{"compound": "Li2GaAlGe2", "space_group": "R3m, rhombohedral", "system": "+1.8% shear strain between [11-20] and [0001]", "method": "DFT-PBE", "softest optical mode frequency at q = 0 (negative if unstable) [cm⁻¹]": 65.17}
{"compound": "WTiS2Se2", "space_group": "P3m1, trigonal", "system": "at 3 GPa", "method": "rev-vdW-DF2", "unit-cell edge length a [Å]": 3.307, "lattice parameter c [Å]": 11.76, "crystallographic density Dx [g cm⁻³]": 6.765, "mean distance to the closest neighbouring atom [Å]": 2.449, "shortest center-to-vertex distance in the Se coordination polyhedron [Å]": 2.531, "distance from Se to its farthest first-shell neighbor [Å]": 2.564}
{"compound": "orthorhombic BeSiN2", "space_group": "Pna21", "method": "PET-OMat-S (machine-learned potential)", "ΔHf [eV/atom]": -1.29}
{"compound": "NaCoMnO4", "space_group": "Pmmn", "method": "PBE+U", "largest single-site spin moment (m_max) [μB]": 3.140}
{"compound": "Fe2Se3O9", "space_group": "P6_3/m, hexagonal", "system": "+3% uniaxial strain along [0001]", "method": "LDA+U", "remark": "not the ground state", "computed band gap [eV]": 1.57}
{"compound": "strontium hafnium sulfide", "space_group": "P3m1, trigonal", "method": "DFT-PBE", "ΔHf [eV/atom]": -1.64}
{"compound": "Ca2AlTaO6", "space_group": "P4/mmm, tetragonal", "method": "DFT-PBEsol", "C33 [GPa]": 323.9, "C44 [GPa]": 84.46, "VRH Poisson's ratio": 0.259, "longitudinal sound velocity vl (polycrystalline) [km s⁻¹]": 7.767, "aggregate shear-wave velocity VS [km s⁻¹]": 4.431, "θD^el [K]": 648.6}
{"compound": "Ti2NbMoC4", "space_group": "R3m", "system": "+6.75% shear strain between [0001] and [1-100]", "method": "DFT (LDA)", "mean density of states in a window of roughly ±0.2 eV centred on EF [states/eV per atom]": 0.390}